Calculated properties

formula, symmetry, theory, result
B₄O₅S, P1̄, r2SCAN+rVV10, energy above competing phases 40 meV/atom
BaMgZnI₆, Pc, r2SCAN+rVV10, energy above competing phases 69 meV/atom
CsCd, R3̄m, r2SCAN+rVV10, energy above competing phases 28 meV/atom; states at Fermi level 0.73 per eV per atom
CdI, C2/m, r2SCAN+D4, energy above competing phases 48 meV/atom
Na₄BaO₃, R3̄, DFT (r2SCAN), energy above competing phases 51 meV/atom
MgNiSn, Pnma, DFT (r2SCAN), energy above competing phases 56 meV/atom; states at Fermi level 0.32 per eV per atom
FrSbO3, R-3, HSE06+D3, energy above competing phases -7 meV/atom
CsNbO3, P-1, r2SCAN+rVV10, energy above competing phases 14 meV/atom
Rb₃MoO₄(OH), C2, DFT (r2SCAN), energy above competing phases 11 meV/atom; cohesive energy 4.45 eV/atom
LaAgSi, P63/mmc, DFT (r2SCAN), energy above competing phases -23 meV/atom; states at Fermi level 0.15 per eV per atom
Th(NH₂)N, P2₁/c, r2SCAN+rVV10, energy above competing phases -43 meV/atom
Mg5Cu3Sb5, Imm2, DFT (r2SCAN), energy above competing phases 29 meV/atom; states at Fermi level 0.31 per eV per atom
InRh₃V₄O₁₆, P2/m, DFT (r2SCAN), energy above competing phases 6 meV/atom
Tl₂AlTeI₃, P2₁, r2SCAN+rVV10, energy above competing phases 56 meV/atom
PrCo₂Ga₅, Immm, DFT (r2SCAN), energy above competing phases 38 meV/atom
InSbO4, P21/c, r2SCAN+rVV10, energy above competing phases -98 meV/atom